First-principles data

The reaction N-H* + HfCpCl3 → N-Hf(C5H5)Cl2* + HCl (HfCpCl3 = trichloro(cyclopentadienyl)hafnium) at a full inhibitor layer of acetic acid (bound by AcOH + NH2* → C2H3O2* + NH3; 4.3 per nm²), less one molecule per cell, on a-Si3N4 with 4.3 NH2/nm² and 4.3 NH/nm² (simulation cell cross-section 1.16 nm²) was studied in r²SCAN+rVV10 (remark: one patch of a glass that a learned potential made; the slab has a lower form), where its atoms-in-molecules (AIM) charge of the reacting N atom at the transition state equals -2.11 e, its atoms-in-molecules (AIM) charge of the reacting H atom at the transition state equals 0.40 e, its atoms-in-molecules (AIM) charge of the reacting Hf atom at the transition state equals 2.45 e and its atoms-in-molecules (AIM) charge of the reacting Cl atom at the transition state equals -0.51 e.